Computed values

Fe1 O6 Sr2 Ti1 in P4/mmm
functional: r²SCAN+U
remark: the crystal is unstable
energy to give off O2: 0.50 eV per molecule

N4 Ti3 in C2/m
functional: DFT (r2SCAN)
density: 4.46 g/cm³
energy above competing phases: 66 meV/atom
cohesive energy: 6.38 eV/atom